Task: estimate the rev-vdW-DF2 result for the band of the rock of CH3 bonded to C (mixed with the C-C stretch of CH3 bonded to C; the 3rd highest in wavenumber of 3 such; 2 modes per cell) at the reacting site before the step O-H* + O-SiH2(NHtBu)* → (O)2SiH2* + tBuNH2 (earlier: SiH2(NHtBu)2 binds at O-H and loses NHtBu as tBuNH2) on a-InGaZnO4 terminated by OH at an areal density of 6.9 nm⁻² (supercell cross-section 1.2 nm²) (remark: such values missed their lab check in r2SCAN+rVV10; one small patch, and a learned potential made the glass).
Answer: intensity-weighted mean harmonic frequency 913 cm⁻¹

Q: What does PBEsol at r2SCAN's lattice give for the complex formed by H in an interstitial position and a Ga antisite on the As site in gallium arsenide (GaAs) (charge -1, Cs symmetry, local vibrational mode: the 2nd highest of 3) (remark: the cell may be too small)?
A: The harmonic vibrational frequency (64-site supercell, single k-point) is 1014 cm⁻¹.

Q: What does r2SCAN+rVV10 give for the band of the antisymmetric N-C stretch of CH3 bonded to N (one mode per cell) at the reacting site after the step N-Hf(NH2)(NMe2)2* + NH3 → N-Hf(NH2)2(NMe2)* + HNMe2 (earlier: Hf(NMe2)4 binds at N-H and loses NMe2 as HNMe2, then NH3 replaces the grafted group's NMe2 with NH2, releasing HNMe2) on β-Si3N4(0001) with 6.0 NH2 and 6.0 NH per nm² (1.5 nm² cell) (remark: such values missed their lab check in r2SCAN+rVV10; the product may have lower forms)?
A: The harmonic frequency ω is 1171 cm⁻¹.

Q: What does r2SCAN+rVV10 give for the band of the bend of OH bonded to Si (the highest in wavenumber of 3 such; one mode per cell) at the reacting site after the step (O)2Hf(NEtMe)2* + H2O → (O)2Hf(NEtMe)(OH)* + HNEtMe (earlier: Hf(NEtMe)4 binds at O-H and loses NEtMe as HNEtMe, then the grafted group loses NEtMe as HNEtMe to another O-H) on amorphous SiO2 with 4.1 OH per nm² (1.5 nm² cell) (remark: such values missed their lab check in r2SCAN+rVV10; one small patch, and a learned potential made the glass; the product may have lower forms)?
A: The harmonic frequency ω is 1144 cm⁻¹ and the harmonic frequency ω of the deuterated analog (D for H) is 827 cm⁻¹.